Task: estimate the Vashishta (force field) result for 3C-SiC (strained +1.5% in shear between [110] and [001]).
Answer: energy difference ΔE with respect to the unstrained lattice 0.995 meV per atom and σ_shear 2.052 GPa

Task: estimate the PET-OMat-S (machine-learned potential) result for chalcopyrite-type CuPN₂ (under uniaxial strain of +2.25% in the [110] direction, other dimensions fixed).
Answer: energy difference ΔE with respect to the unstrained lattice 4.426 meV per atom and uniaxial stress (tension positive) 6.288 GPa

Q: What does PBEsol give for Rb₅AuI₄ (I4/mmm) (biaxially strained by +1% in the (001) plane)?
A: The energy difference ΔE with respect to the unstrained lattice is 0.831 meV per atom and the mean biaxial stress (tension positive) is 0.274 GPa.

Q: What does PET-OMat-S (machine-learned potential) give for Ba₃SrAg₄Se₆ (Cm) (biaxially strained by -1.5% in the (100) plane)?
A: The energy difference ΔE with respect to the unstrained lattice is 3.017 meV per atom and the mean biaxial stress (tension positive) is -1.169 GPa.

Q: What does r2SCAN give for TeO₂ (Fdd2) (biaxially strained by +2% in the (001) plane)?
A: The energy difference ΔE with respect to the unstrained lattice is 4.435 meV per atom and the mean biaxial stress (tension positive) is 2.154 GPa.

Task: estimate the GFN1-xTB (tight binding) result for zinc blende Si₀.₅Ge₀.₅ (F4̄3m) (+1.5% biaxial strain in (111), no Poisson relaxation).
Answer: energy difference ΔE with respect to the unstrained lattice 5.666 meV per atom and mean biaxial stress (tension positive) 2.506 GPa

Q: What does optPBE-vdW give for ZrSnPtS₆ (P3m1) (strained +2.25% in shear between [11̄00] and [0001])?
A: The energy difference ΔE with respect to the unstrained lattice is 0.297 meV per atom and the σ_shear is 0.176 GPa.

Q: What does r2SCAN give for PtCoO₂ delafossite (biaxially strained by +1.2% in the (0001) plane)?
A: The energy difference ΔE with respect to the unstrained lattice is 4.360 meV per atom and the mean biaxial stress (tension positive) is 5.546 GPa.

Task: estimate the PET-OMat-S (machine-learned potential) result for NaGeO6I (P312) (-2% biaxial strain in the (0001) plane).
Answer: energy difference ΔE with respect to the unstrained lattice 10.00 meV per atom and mean biaxial stress (tension positive) -6.212 GPa

Task: estimate the rev-vdW-DF2 result for Al₂NP (R3m) (-3.6% biaxial strain in (0001), no Poisson relaxation).
Answer: energy difference ΔE with respect to the unstrained lattice 31.76 meV per atom and mean biaxial stress (tension positive) -9.809 GPa

Task: estimate the r2SCAN-L result for KAg2SbSe4 (I-42m) (+1% biaxial strain in the (100) plane).
Answer: energy difference ΔE with respect to the unstrained lattice -5.249 meV per atom and mean biaxial stress (tension positive) -0.060 GPa

Task: estimate the LDA result for K₂AgSb (Cmcm) (under uniaxial strain of -2.25% in the [100] direction, other dimensions fixed).
Answer: energy difference ΔE with respect to the unstrained lattice 2.367 meV per atom and uniaxial stress (tension positive) -1.083 GPa

Task: estimate the MACE-MPA-0 (machine-learned potential) result for MoP (P6̄m2) (strained +1.5% in shear between [112̄0] and [11̄00]).
Answer: energy difference ΔE with respect to the unstrained lattice 1.374 meV per atom and σ_shear 2.052 GPa

Task: estimate the LDA result for GaAlNP (R3m) (+1% biaxial strain in the (0001) plane).
Answer: energy difference ΔE with respect to the unstrained lattice 2.014 meV per atom and mean biaxial stress (tension positive) 2.220 GPa

Q: What does rigid-ion Morse (force field) give for MgZn₂O₃ (P3m1) (biaxially strained by +2% in the (0001) plane)?
A: The energy difference ΔE with respect to the unstrained lattice is 6.947 meV per atom and the mean biaxial stress (tension positive) is 4.624 GPa.

Q: What does PET-OMAD-S (machine-learned potential) give for Al₃GaP₂As₂ (Amm2) (uniaxial strain ε = -1.6% along [100])?
A: The energy difference ΔE with respect to the unstrained lattice is 1.888 meV per atom and the uniaxial stress (tension positive) is -1.764 GPa.